At the MACE-MPA-0+D3(BJ) (machine-learned potential) level, a neutral chlorine-on-gallium antisite defect (Cl(Ga)) in a sheet of GaTiCl6 (32-atom cell, from the pure elements) shows a defect formation energy of 2.38 eV.

According to PBEsol+D3(BJ), a neutral Si vacancy in 2H-SiC [P63mc] (36-atom cell, C-rich) (remark: doubtful) has a defect formation energy of 7.75 eV.

According to PET-OMat-S (machine-learned potential), a neutral copper-site vacancy (V(Cu)) in vulcanite copper monotelluride [Pmmn, no. 59] (32-atom cell, Te-rich) (remark: doubtful: it includes the strain energy of another functional's geometry) has a defect formation energy of 0.35 eV.

At the SevenNet-0 (machine-learned potential) level, a neutral oxygen-site vacancy (V(O)) in tetragonal Zn3BeO4 [I-42m, no. 121] (32-atom cell, from the pure elements) shows a defect formation energy of 4.71 eV.

At the PBEsol level, a neutral V vacancy (site 1 of 3) in Ga3V3N8 [Pm] (28-atom cell, from the pure elements) shows a defect formation energy of 8.09 eV.

According to SCAN, a neutral phosphorus-on-gallium antisite defect (P(Ga)) in rhombohedral gallium phosphide [R-3m, no. 166] (28-atom cell, Ga-rich) (remark: doubtful: it includes the strain energy of another functional's geometry) has a defect formation energy of 3.11 eV.

According to PBE, a neutral lutetium interstitial (Lu(i)) in tetragonal LuTe2 [P4/nmm, no. 129] (24-atom cell, Te-rich) (remark: doubtful: it includes the strain energy of another functional's geometry) has a defect formation energy of 6.09 eV.

At the r2SCAN level, a neutral tellurium-site vacancy (V(Te)) in B1 lead telluride (32-atom cell, Te-rich) (remark: doubtful) shows a defect formation energy of 2.27 eV.

According to PW91, a neutral silicon-on-germanium antisite defect (Si(Ge)) (next to 6 Co and 3 Ti) in trigonal Co3Ti3Ge2Si [P3, no. 143] (27-atom cell, from the pure elements) (remark: doubtful: it includes the strain energy of another functional's geometry) has a defect formation energy of -0.75 eV.

According to PBE, a neutral magnesium-on-zinc antisite defect (Mg(Zn)) (site 2 of 5) in monoclinic Zn5Mg3O8 [Pm, no. 6] (32-atom cell, from the pure elements) has a defect formation energy of -2.46 eV.

At the PBE level, neutral lithium in an interstitial position (Li(i)) in B3 zinc oxide (32-atom cell, Zn-rich) shows a defect formation energy of -0.51 eV.

At the PBEsol level, a neutral selenium-site vacancy (V(Se)) (next to 1 Bi and 5 Sb) in a sheet of BiSb3Se3Te3 (20-atom cell, from the pure elements) shows a defect formation energy of 1.84 eV.